DFT results

With r2SCAN meta-GGA, we obtain for NbN (Fm-3m, No. 225) an average Fermi velocity of 9.082 10⁵ m/s. With PW91, we obtain for RuHfN2 (P-6m2, No. 187) (on the lattice of HfZrN2) (remark: doubtful) an average Fermi velocity of 2.165 10⁵ m/s.